r2SCAN meta-GGA gives a (10-10)-oriented surface of Zr<sub>2</sub>CAl MAX phase (P6<sub>3</sub>/mmc) (thickness t = 11.4 Å) an electronic DOS in a window of about ±0.2 eV centered on the Fermi energy of 0.570 states/eV per atom.

GGA-PBE gives a neutral La-on-Al antisite in Li2LaAl (Fm-3m) (32-atom cell) an electronic DOS in a window of about ±0.4 eV centered on the Fermi energy of 0.506 states/eV per atom.

r2SCAN meta-GGA gives a (11-20)-oriented surface of Ba<sub>2</sub>N (R-3m) (thickness t = 7.9 Å) an electron work function of 1.85 eV.

GGA-PBEsol predicts that the (010) surface of Si5C3 (Cm) (4.8 Å film) has a surface energy of 1.28 J/m².

AM05 gives a (001)-oriented surface of Ta<sub>2</sub>ZrC<sub>3</sub> (Immm) (thickness t = 9.6 Å) (remark: doubtful: it includes the strain energy of another functional's geometry) a surface energy of 4.03 J/m².

WC predicts that zinc replacing cobalt in L11 PtCo (R-3m) (12.5% Zn substitution) has an electronic DOS in a window of about ±0.4 eV centered on the Fermi energy of 1.114 states/eV per atom, a spin polarization ratio near the Fermi energy of -58.53 %, a total magnetic moment per cell of 13.99 μ_B and a largest single-site spin moment (m<sub>max</sub>) of 1.870 μ_B.

r2SCAN meta-GGA predicts that a (111)-oriented slab of Rh (t ≈ 11 Å, outermost Rh atoms replaced with Au) has an electronic DOS in a window of about ±0.2 eV centered on the Fermi energy of 1.063 states/eV per atom.

GGA-PBEsol predicts that TlLi<sub>3</sub>Te<sub>3</sub> (Pm-3m) has a ΔH<sub>f</sub> of -0.49 eV/atom.

DFT-LDA gives PtRu (P-6m2) an electronic DOS in a window of about ±0.2 eV centered on the Fermi energy of 1.390 states/eV per atom and an average Fermi velocity of 3.571 10⁵ m/s.

Experiment gives TiO2 (rutile, P42/mnm) an electron affinity of 3.9 eV (approximate). GGA-PBE gives a (100)-oriented surface of rutile TiO<sub>2</sub> (thickness t = 9.3 Å) an electron affinity of 5.28 eV.

SevenNet-0+D3(BJ) (machine-learned potential) gives PbSiAs2 (R3m) a V/N of 26.8 A^3/atom.

WC gives a neutral lanthanum-site vacancy in AlLaH<sub>6</sub> (R-3m) (supercell size: 64 atoms) (remark: doubtful: the moment doesn't fit the electron count, so bands are partly filled on this k-mesh) a total magnetic moment per cell of 1.497 μ_B and a largest single-site spin moment (m<sub>max</sub>) of 0.056 μ_B.

GGA-PBEsol predicts that a neutral gold-site vacancy in half-Heusler SnMnAu (supercell size: 24 atoms) has an electronic DOS in a window of about ±0.4 eV centered on the Fermi energy of 0.363 states/eV per atom, a spin polarization ratio near the Fermi energy of 14.59 % and a largest single-site spin moment (m<sub>max</sub>) of 3.840 μ_B.

r2SCAN meta-GGA predicts that a two-dimensional (2D) nanosheet of ordered CrOBr<sub>0.5</sub>Cl<sub>0.5</sub> has a magnetic moment per atom of 1.00 μB/atom.

GGA-PBEsol gives bismuth replacing germanium (next to 2 Ge, 2 Ni and 4 Pd) in NiPdGeSi (Pm) (1 out of 8) an a-axis lattice constant of 5.508 angstrom, a cell length b of 3.411 angstrom, a length of lattice vector c of 6.052 angstrom, an average distance from the dopant site to its 8 nearest neighbors of 2.753 angstrom and a ΔV<sub>atom</sub>/V<sub>atom</sub> of 2.907 %.

MS2 gives a neutral nitrogen-site vacancy (next to 3 Mg and 1 Sn) in SnMgN<sub>2</sub> (R3m) (28-atom supercell, referenced to the pure elements) an E<sub>form</sub> of 0.90 eV.

DFT-LDA gives a two-dimensional (2D) nanosheet of SnZrSTeSe<sub>2</sub> (remark: doubtful) an electron work function of 5.55 eV.

SevenNet-l3i5 (machine-learned potential) gives InSc2AlO6 (R3) a θ<sub>D</sub> from the mean sound velocity of 605.2 K.

PBE+D3(BJ) gives a neutral molybdenum-site vacancy in MoTaS<sub>2</sub>Te<sub>2</sub> (P-6m2) (supercell size: 24 atoms) a mean outward relaxation of the nearest neighbours around the defect of 0.044 angstrom and a maximum host-atom displacement of 0.067 angstrom.

GGA-PBE predicts that Tl substituting for Cs in CsKF2 (P4/mmm) (1 in 8) has a calculated largest eigenvalue gap in the neighborhood of the Fermi level of 4.529 eV and a calculated energy separation between the highest filled and lowest empty states of 4.529 eV.

rSCAN predicts that InSn<sub>2</sub>SbSe<sub>5</sub> (Cm) has an electronic DOS in a window of about ±0.4 eV centered on the Fermi energy of 0.223 states/eV per atom.

r2SCAN meta-GGA gives a (11-20)-oriented surface of ordered Sc<sub>0.5</sub>In<sub>0.5</sub>N (R-3m) (thickness t = 4.9 Å) an electron work function of 3.93 eV.

DFT-LDA gives a (10-10)-oriented surface of anti-NiAs-type NbN (thickness t = 12.8 Å) an electronic DOS in a window of about ±0.2 eV centered on the Fermi energy of 0.452 states/eV per atom.

PBE+D3(BJ) gives a two-dimensional (2D) nanosheet of ordered In<sub>0.5</sub>Ga<sub>0.5</sub>S<sub>0.5</sub>Se<sub>0.5</sub> (R3m) (3 layers thick) (remark: doubtful) an ionization potential (IP) of 4.86 eV.

GGA-PBE gives a (100)-oriented surface of HFeSe<sub>2</sub> (Pnma) (thickness t = 6.0 Å) (remark: doubtful: it includes the strain energy of another functional's geometry) a surface energy of 0.30 J/m².

RPBE gives the (0001) surface of ilmenite-type MgGeO3 (R-3) (9.2 Å film) an electron affinity of 2.30 eV.

r2SCAN meta-GGA gives Cu<sub>3</sub>Ba<sub>2</sub>YO<sub>7</sub> (Pmmm) (remark: doubtful) an electronic DOS in a window of about ±0.4 eV centered on the Fermi energy of 0.280 states/eV per atom.

GGA-PBEsol gives the (001) surface of B20 RuGe (P213) (4.8 Å film) (remark: doubtful: the cells may differ in a second way, such as a distortion that only some of them made, so their differences needn't come from the stated change) a surface energy of 1.54 J/m².

r2SCAN meta-GGA predicts that a neutral N vacancy in Nb6CN2 (P-3m1) (36-atom cell) has an electronic DOS in a window of about ±0.4 eV centered on the Fermi energy of 0.506 states/eV per atom.

WC gives ordered BaSe<sub>0.25</sub>S<sub>1.75</sub> (P1) (remark: doubtful) an effective mass of electrons of 0.29 m_e.

DFT-LDA predicts that Se substituting for Te (site 1 of 5) in Mo4S3Te5 (P3m1) (1 in 15) (remark: doubtful: it includes the strain energy of another functional's geometry) has a substitution energy of -0.77 eV.

GGA-PBE gives Ba<sub>3</sub>Ge<sub>2</sub> (P4<sub>3</sub>2<sub>1</sub>2) a calculated direct band gap of 0.451 eV.